We ran r2SCAN+rVV10 on Li4ZnGe2Te3S4 in C2 and found that its energy of formation is -0.8 eV per atom. When intermetallic ZrNb2Bi in P4/nmm, No. 129 is calculated with r2SCAN, the net moment is 0.0 μB per atom. We ran r2SCAN+rVV10 on ordered Mg0.75Zn0.25O in R-3m, No. 166 and found that its bulk modulus is 176 GPa. We ran r2SCAN on YScCu2Zn2P4 in P3m1 and found that its net moment is 0.0 μB per atom. When intermetallic ThPt3Be2 in P6/mmm, No. 191 is calculated with r2SCAN, the net moment is 0.0 μB per atom. We ran r2SCAN+rVV10 on Mg9Si2Te12 in P-31m and found that its volume is 28 Å³ per atom. We ran r2SCAN on the tantalum oxide Ta3O in C2/m, No. 12 and found that its energy of formation is -1.0 eV per atom. When the copper vanadium oxide Cu2V4O9 in C2/c, No. 15 is calculated with r2SCAN+U, the energy of formation is -2.0 eV per atom. When Ba4Pd in Cmcm is calculated with r2SCAN (remark: the magnetic order is undecided), the net moment is 0.0 μB per atom. We ran the study of a defect (r2SCAN, against HSE06's band edges, with one trapped carrier's self-interaction removed) on a Cl interstitial in yttrium aluminum oxide YAl3O6 in C2/c, No. 15 and found that its defect's formation energy in mid-gap, under the growth that favours it is 4.54 eV and its mid-gap cost of interstitial Cl from its element is 3.34 eV. We ran r2SCAN on the (311) surface of TiTaIr2 in P4/mmm and found that its work function is 4.2 eV. We ran TASK on CoFeWTaGeSi in P1, No. 1 and found that its calculated excess of the least direct gap over the band gap in TASK is 0.14 eV. When the (11-20) surface of niccolite (nickel arsenide) (no spin) is calculated with r2SCAN, the work function is 5.0 eV. We ran r2SCAN+rVV10 on Ti5Fe2Ru8Sn2Si3 in I4/mmm and found that its shear modulus is 134 GPa and its Young's modulus is 335 GPa. We ran r2SCAN on the (20-21) intermetallic ScPb2 surface in P6222, No. 180 and found that its work function is 3.9 eV. We ran r2SCAN+U with independent particles and HSE06's gap on the yttrium tungsten molybdenum oxide Y8WMo7O24 in P1, No. 1 (gap: HSE06, wavelength: 589, thickness: 500) and found that its spread of the onset of absorption between polarisations is 0.18 eV, its absorption coefficient at 589 nm is 0.00 per μm, its limiting solar efficiency of a film 500 nm thick is 11.1 % and its electronic permittivity by independent particles is 5.27.